With r²SCAN, we obtain for monoclinic Zr8Co2N (zirconium cobalt nitride) (C2/m, No. 12) (+1.2% uniaxial strain along [010]) an energy relative to the unstrained cell of 1.223 meV/atom and a uniaxial stress, positive in tension of 1.862 GPa.
Calculations on SnGe3S4 (Pmmm) with LDA (remark: doubtful: it includes the strain energy of another functional's geometry) yield an energy of formation of -0.4 eV/atom.
With rVV10, we obtain for C18H12N6NiS4 (P-1) a lowest optical phonon at the zone centre (negative if imaginary) of 46.05 cm⁻¹.
With rev-vdW-DF2, we obtain for tetragonal Ba2CuO2Cl2 (I4/mmm, No. 139) (on the lattice of Sr2CuO2Cl2) a density of states within about 0.2 eV of the Fermi level of 0.119 states/eV per atom.
With N12, we obtain for trigonal MnAs2O6 (P-31m, No. 162) a largest spin moment on one atom of 4.477 μB.
With SevenNet-l3i5 (machine-learned potential), we obtain for tetragonal Cr-Rh-Ru compound CrRh6Ru (P4/mmm, No. 123) (remark: without LO-TO splitting) a top optical phonon of 212 cm-1.
With rev-vdW-DF2, we obtain for rhombohedral SiNH6F (R3m, No. 160) (at 2 GPa) a volume of 9 Å³/atom.
With LDA, we obtain for ZnAl2O4 spinel (+3% shear strain between [001] and [110]) a calculated smallest direct gap of 4.038 eV.